DFT results

| formula | space group | case | theory | remark | result |
|---|---|---|---|---|---|
| 1T-hafnium disulphide | P-3m1, No. 164 | Ag atom occupying a Hf lattice site | r2SCAN+rVV10 with HSE06 band edges | - | highest stable charge q 1 e |
| monoclinic HfO2 | P21/c | vacancy of Hf next to interstitial H, net spin 0 μB at charge +1 and 1 μB at charge 0, in a metastable form at charge +1 | HSE06 | may be a broken-symmetry spin state; the host also self-traps holes; such energies were too low in their lab check | vertical photoionisation energy for hole release from charge state +1 1.34 eV |
| interstitial H at the Σ5 (310)[001] symmetric tilt grain boundary in θ-CuAl2 | - | solute coverage 1.1 atoms/nm² | PBEsol + Landauer transport | the same calculation in r2SCAN missed its lab check on pure metals' clean boundaries; may include another fault beside the boundary; the solute hardly binds there; the solute's site lies off the boundary plane; may not be converged | excess specific resistance relative to the clean boundary 0.037 fΩ m²; resistance–area product (RA) 0.484 fΩ m²; mean reflection coefficient for electrons 31.7 %; areal Landauer conductance 0.6539 ×10¹⁵ S/m² |
| SiCl2OCH3 adsorbed on Si-terminated ZrSi2(021) (axes c < a < b) | - | - | rev-vdW-DF2 | this method missed its lab check | ΔEf (references: CH4(g), H2O(g), SiH4(g), HCl(g), H2(g)) -2.85 eV |
| (101) face of α-cristobalite (SiO2) bearing 4.9 single silanols (≡Si–OH) per square nanometre | - | reaction O-H* + Ge(OEt)4 → O-Ge(OEt)3* + EtOH (first ligand exchange), in-plane supercell area of 1.63 nm² | r2SCAN+rVV10 | - | slab HOMO energy vs. vacuum after reaction (any gas-phase product removed) -7.06 eV; post-reaction slab LUMO (vs. vacuum, any volatile product removed) -1.18 eV; outward dipole moment change Δμ per cell after the reaction step, relative to the surface before it, excluding any gas-phase product 0.52 e Å |
| bare Mo(110) | - | band of the C-H stretch of CH bonded to two C and Co (the lower in wavenumber of 2 such; 2 modes per cell) at the reacting site after the step CoCp(CO)2 → Co(C5H5)(CO)* + CO*, 1.1 nm² cell | r2SCAN+rVV10 | such values missed their lab check in r2SCAN+rVV10; the product may have lower forms | intensity-weighted average harmonic wavenumber 3156 cm^-1; Morse-estimated fundamental ν01 3023 cm^-1; harmonic wavenumber ν̃ of the deuterated analogue (D instead of H) 2336 cm^-1 |
| CoSi2 | Fm-3m | cleavage through a sheet of Ni on Co sites in the (111) plane, fluorite-type structure, 2.05 Ni per nm² or 1 per 4 primitive cells of the plane, neutral cell, cut between atomic planes 1.53 Å apart, with Si outermost on both sides | RPBE on rescaled r2SCAN geometries | not checked against measurements | change in work of separation per Ni solute atom vs. the undoped crystal, without surface relaxation -0.21 eV; maximum traction under rigid separation (estimated at the r2SCAN peak-traction opening) 24.9 GPa; estimated change in peak cohesive stress (σ_max − σ_max,pure)/σ_max,pure at the r2SCAN peak-traction opening -0.9 % |
| CH3 adsorbate on a tetragonal WSi2(112) slab with Si termination and a pre-existing W adlayer of 18.5 atoms nm⁻² | - | in-plane cell area 1.24 nm² | optB88-vdW//rev-vdW-DF2 | the same calculation in rev-vdW-DF2 missed its lab check on clean surfaces; the layer is metastable | adsorption energy ΔE_ads (exothermic negative) -3.08 eV; shift in adsorption energy vs. the clean surface (positive if weaker) -0.21 eV |
| ordered Mg0.125Zn0.875Se | F-43m, No. 216 | H interstitial, alloy with an ordered atomic arrangement | HSE06 | - | shortest H–Se separation, defect charge +1 1.48 Å; shortest H–Zn separation, defect charge -1 1.69 Å |
| ordered In0.25Al0.75P | P-43m, No. 215 | Cr atom occupying an In lattice site, ordered alloy, chemical potentials referenced to the elemental phases | rev-vdW-DF2 with HSE06 band edges | not checked against measurements | defect formation energy at mid-gap 1.29 eV; equilibrium charge state for a mid-gap Fermi level 0.00 e |
| Hf0.5Zr0.5O2 (polar orthorhombic Pca2₁) doped with Ga on 12.5% of the cation sublattice and charge-balanced by vacancies on 3.12% of O sites | - | coherent with the (111) plane of the polar phase at 0% biaxial strain, in its own most stable orientation, one SQS supercell (Hf14Zr14Ga4O62) | HSE06 on r2SCAN+rVV10 geometries | not checked against measurements | relative energy with respect to the ferroelectric Pca2_1 film -2.5 meV per formula unit |
| N_O near the a-HfO2/a-InGa3Zn2O8 interface | - | 2.3 Å into the a-InGa3Zn2O8 from interface 1 | HSE06 | one site in one model; includes a wider rearrangement of the stack; its depth differs with its charge; this method missed its lab check | (+5/+4) charge transition level above the VBM of amorphous InGa3Zn2O8 1.00 eV |
| LaCl3 surface with (10-10) orientation | - | reaction La(C2H5)* + 2 Cl* → La vacancy + LaCl2(C2H5)(g) at a top La atom (originally bonded to 8 Cl), surface area of 1.96 nm² per cell | ωB97M-V//r2SCAN+rVV10 | not checked against measurements | etch product desorption energy 5.19 eV |
| B1 magnesia | - | complex formed by a B atom occupying a Mg lattice site and a Ti atom occupying a Mg lattice site, -1 charge state, spin-1, near-Cs symmetry | DD-PBE0 on HSE06 geometries | - | net spin magnetization summed over all B sites 0.36 electrons; net spin magnetization summed over all Mg sites 0.04 electrons; net spin magnetization summed over all O sites 0.27 electrons; net spin magnetization summed over all Ti sites 1.33 electrons |
| MoBr4 adsorbed on the Si-terminated (110) face of Mo3Si after preadsorption of 3.7 N(CH3)2 species per nm² | - | in-plane cell area 1.35 nm² | rev-vdW-DF2 | this method missed its lab check on clean surfaces; the layer rearranges into a higher form than its reference, and a lower one may exist; it may split as it lands; the search may have missed a lower arrangement of the layer | shift in adsorption energy vs. the clean surface (positive if weaker) 1.35 eV |
| HfSSe/HfS2 heterobilayer (HfSSe on top, ordered Se-Hf-S from the bottom) at the midpoint between the AbC AcB and AbC BaC stackings | - | stacking order: bottom → top, anions: uppercase, in-plane lattices: strained to match | RPA@PBEsol on r2SCAN+rVV10 geometries | not checked against measurements; sensitive to the layer spacing, which this method didn't relax | total energy relative to the AbC AcB stacking 15.47 meV per unit cell |
| SiO2 on Si(001) (model 2) | - | Si atom (bonded to 2 O at 1.61 to 1.62 Å, 1 Cl at 2.04 Å and 1 Si at 2.36 Å; bonded to the added Cl; 0.8 Å into the Si from the interface) at a regular Si-Si bond with added Cl (charge 0; spin moment 1 μB; 1.0 Å into the Si from the interface) in a stack | PBEsol ΔSCF on HSE06 geometries | atoms' shifts narrowly missed their lab check; one small model of the interface; the named bond stays whole, and another breaks; the frozen core made Si's shifts 12% too large in test molecules | Si 2p binding energy shift due to initial-state effects, relative to the line averaged over the silicon interior before the defect is introduced 1.19 eV; core-hole relaxation contribution to the Si 2p photoelectron binding-energy shift, with zero at the mean line inside the defect-free silicon 1.00 eV |
| a-InGaZnO4 | - | O atom (neighbours Zn at 1.95 Å (which has 5 O), Ga at 2.06 Å (5 O), In at 2.10 Å (5 O), In at 2.21 Å (6 O); 2.57 Å from the defect) at an O vacancy with one H 2.9 Å away (charge 0; as H on metal; the missing O was bonded to 3 In and 1 Ga; the metals nearest to the vacant site are In at 1.8 Å, In at 2.2 Å, Ga at 2.2 Å, In at 3.4 Å and In at 3.6 Å) | HSE06 on r2SCAN geometries | a learned potential made the glass; it may ionize in a larger cell; this form is never the stable one in HSE06 | spin-up minus spin-down s-electron count in the atomic PAW sphere 0.004 electrons; atomic p spin population (PAW sphere) 0.049 electrons |
| P63mc 4H-SiC with 1.56% substitution of C by Cd (7.6×10²⁰ cm⁻³) | - | dopants: neutral and periodic, site: hexagonal, neighbors: 4 Si, lattice: undoped r2SCAN, site symmetry: 3m, SOC: off | r2SCAN | not checked against measurements | spin-down (minority) shift on doping of the lowest branch of the split conduction band edge -1.050 eV; spectral weight, lowest split CBM level (minority spin) 8 %; doping-induced energy shift of the second-lowest CBM sublevel, minority spin 0.027 eV; minority-spin spectral weight of the second-lowest CBM sublevel 17 %; energy shift with doping of the third-lowest level split from the conduction band edge (minority spin) 0.079 eV; minority-spin spectral weight of the third-lowest level of the split bottom of the conduction band 63 % |
| bromellite (beryllia) | - | Li interstitial migration, path: the lowest for long-range travel within one plane, charge +1 | HSE06 | not checked against measurements | barrier height for migration 1.35 eV; activation volume for migration (positive when the barrier increases with pressure) 3.8 Å^3; ∂Em/∂ε_biax in the (001) plane, tensile strain positive 47 meV/%; strain coefficient of the migration energy under uniaxial tension along [100] 18 meV/% |
| amorphous indium-zinc oxide (2:1 In:Zn) | - | Zn atom (bonded to 4 O; 2.62 Å from the defect) at an O vacancy with one H 3.3 Å away (charge -1; as H on metal; the missing O was bonded to 3 In and 1 Zn; the metals nearest to the vacant site are In at 1.8 Å, In at 1.9 Å, In at 2.0 Å, In at 3.4 Å and In at 3.5 Å) | LAK on r2SCAN geometries | such values missed their lab check; a learned potential made the glass; metals trap two of the electrons, and in HSE06 such forms are almost never as stable as charge +1 | ⁶⁷Zn C_Q 27.0 MHz |
| adsorbed Ag monomer on compressively strained Ta(110) (3%, biaxial) | - | - | r2SCAN+rVV10 | - | nearest-neighbor Ta distance at the saddle point of the minimum-barrier hop 2.72 Å; saddle-point height over the outermost atom of the clean surface, lowest-energy hopping path 2.28 Å; Bader charge at the saddle point for the most favorable hop -0.33 e; absolute Hirshfeld spin moment of the adatom at the saddle point of the easiest hop 0.00 μ_B |
| Rh | Fm-3m | interstitial N next to a vacancy of Rh | r2SCAN | - | point-defect relaxation volume from a 216-site supercell calculation 2.9 Å^3; distance from the point-defect atom to the closest rhodium atom 1.96 Å; separation between the N defect and the vacancy center 1.91 Å; Q_Bader(N), defect atom -0.85 e |
| amorphous gallium-zinc oxide (1:1 Ga:Zn) | - | O atom (bonded to 3 Ga at 1.87 to 1.95 Å), quenched sample no. 5, free of defects | r2SCAN with semicore states | such values missed their lab check; a learned potential made the glass | ¹⁷O NMR quadrupolar coupling parameter C_Q 5.70 MHz |